A C atom (bonded to 3 H and N; one of 2 alike) of intact adsorbed 1,3-dimethylimidazol-2-ylidene on Ru(0001), with a quarter layer of O in hcp hollows (2×2) (coverage 0.99 per nm²) was studied in r²SCAN ΔSCF on r²SCAN+rVV10 geometries (remark: its lab check passed, but had no case like this; a bond of the surface opens), where its C 1s XPS peak position on a Fermi-referenced binding-energy scale calibrated with one measured line equals 286.22 eV. A C atom (in C4H12NSi; bonded to 3 H and N; one of 2 alike) of reacted SiMe3(NMe2) (split into C4H12NSi (on Ir and O) and CH3 (on O)) on Ir(111), with a quarter layer of O in fcc hollows (2×2) (coverage 0.98 per nm²) was studied in RPBE ΔSCF on r²SCAN+rVV10 geometries (remark: its lab check passed, but had no case like this; other products may be lower), where its C 1s XPS peak position on a Fermi-referenced binding-energy scale calibrated with one measured line equals 285.25 eV. A C atom (bonded to 2 H and 2 C; C-C 1.51 to 1.52 Å) of intact adsorbed BuSH on (110) surface of molybdenum with a 2×1 superstructure of oxygen in threefold hollows at half-monolayer coverage (adsorbed at an areal density of 0.89/nm²) was studied in RPBE ΔSCF on r²SCAN+rVV10 geometries (remark: its lab check passed, but had no case like this; at best metastable, as a reacted form is lower), where its C 1s XPS peak position on a Fermi-referenced binding-energy scale calibrated with one measured line equals 284.75 eV. Within PBEsol ΔSCF on r²SCAN+rVV10 geometries, a C atom (in C9H21HfO3; bonded to 3 H and C; one of 6 alike) of the adsorbed product of the step O-H* + Hf(OiPr)4 → O-Hf(OiPr)3* + iPrOH on OH-terminated α-cristobalite SiO₂(101) bearing 4.9 single Si–OH groups per square nanometer (adsorbed at an areal density of 0.61/nm²) (remark: its lab check passed, but had no case like this; the product may have lower forms) is found to have a C 1s core ionization energy (relative to the vacuum level of the surface with no adsorbate, calibrated using one experimental peak) of 290.24 eV. Within PBEsol ΔSCF on r²SCAN+rVV10 geometries, a C atom (in C7H5CoO2; bonded to O and Co) of reacted CoCp(CO)2 (inserted into a surface Si-Si bond) on (2×1)-reconstructed Si(100) surface with each dimer atom capped by one F (adsorbed at an areal density of 0.85/nm²) (remark: its lab check passed, but had no case like this; other products may be lower; less sure, as electrons probably drifted into a level that the hole pulls down) is found to have a C 1s core ionization energy (relative to the vacuum level of the surface with no adsorbate, calibrated using one experimental peak) of 292.26 eV. A C atom (bonded to 2 H, O and C) of intact adsorbed BuOH on hydroxylated monoclinic HfO2(-111), with 2.3 terminal OH and 2.3 bridging OH per nm² (coverage 0.76 per nm²) was studied in r²SCAN ΔSCF on r²SCAN+rVV10 geometries (remark: its lab check passed, but had no case like this), where its C 1s core ionization energy (relative to the vacuum level of the surface with no adsorbate, calibrated using one experimental peak) equals 291.82 eV. A C atom (in C4H12NSi; bonded to 3 H and C; one of 2 alike) of reacted SiH3(NEt2) (split into C4H12NSi (on Al and O) and H (on Al)) on bare α-Al2O3(0001) (coverage 0.73 per nm²) was studied in r²SCAN ΔSCF on r²SCAN+rVV10 geometries (remark: its lab check passed, but had no case like this; other products may be lower), where its C 1s core ionization energy (relative to the vacuum level of the surface with no adsorbate, calibrated using one experimental peak) equals 290.01 eV. A C atom (in CH3; bonded to 3 H, and to Si of the surface; 1.5 Å above the adsorbate-free surface's top heavy atom) of reacted GaMe3 (split into CH3Ga (on Ni and Si) and 2 × CH3 (on Si)) on bare, unpassivated NiSi(010) (space group No. 62, Pnma setting, b shortest) (adsorbed at an areal density of 0.89/nm²) was studied in RPBE ΔSCF on r²SCAN+rVV10 geometries (remark: its lab check passed, but had no case like this; the thin slab distorts; the surface is metastable, as it has a lower form; other products may be lower), where its C 1s XPS peak position on a Fermi-referenced binding-energy scale calibrated with one measured line equals 283.74 eV. A C atom (bonded to 3 H and C; one of 8 alike) of intact adsorbed Hf(OiPr)4 on Si₃N₄(0001) (β phase, NH₂: 6.0 nm⁻², NH: 6.0 nm⁻²) (adsorbed at an areal density of 0.67/nm²) was studied in r²SCAN ΔSCF on r²SCAN+rVV10 geometries (remark: its lab check passed, but had no case like this), where its C 1s core ionization energy (relative to the vacuum level of the surface with no adsorbate, calibrated using one experimental peak) equals 289.19 eV. Within HSE06 ΔSCF on r²SCAN+rVV10 geometries, a C atom (bonded to 3 F and C; one of 2 alike) of intact adsorbed hexafluoroacetylacetone (enol) on hydroxylated monoclinic ZrO2(-111), with 4.5 bridging OH per nm² (coverage 0.75 per nm²) (remark: its lab check passed, but had no case like this; at best metastable, as a reacted form is lower; a bond of the surface opens) is found to have a C 1s core ionization energy (relative to the vacuum level of the surface with no adsorbate, calibrated using one experimental peak) of 297.13 eV. A C atom (in C2H6N; bonded to 3 H and N; one of 2 alike) of the adsorbed product of the step Ge-H* + SiMe3(NMe2) → Ge-NMe2* + SiHMe3 on Ge(100)-(2×1), with one H on each dimer atom (coverage 0.78 per nm²) was studied in r²SCAN ΔSCF on r²SCAN+rVV10 geometries (remark: the product may have lower forms), where its C 1s core ionization energy (relative to the vacuum level of the surface with no adsorbate, calibrated using one experimental peak) equals 289.94 eV. A C atom (bonded to N and 3 C) of gaseous (tert-butylimido)tris(diethylamido)niobium (Nb(NtBu)(NEt2)3) (molecule in vacuo) was studied in PBEsol ΔSCF on r²SCAN+rVV10 geometries (remark: its lab check passed, but lacked some of these elements), where its vacuum-referenced C 1s core-level binding energy calibrated against one experimental peak equals 290.94 eV and its C 1s binding energy shift relative to C bonded to 4 H in gas-phase CH₄ equals 0.10 eV.